According to DFT (r2SCAN), a (02-21) slab of rhombohedral Sr6CdSn(BO3)6 (space group R-3) has a surface energy σ of 1.02 J/m^2. At the DFT (r2SCAN) level, the (010) surface of CsCuZrSe3 (space group Cmcm) shows a surface energy σ of 0.26 J/m^2.